Calculated properties

1. tetragonal (P42/nmc) ZrO2 with Si on 12.5% of the cation sites, with the dopants filling adjacent cation planes in turn, normal to the polar phase's b axis, stress-free, Zr28Si4O64 cell: DFT-LDA (remark: the same calculation in r2SCAN+rVV10 missed its lab check) energy relative to the antipolar Pbca phase -176.6 meV per formula unit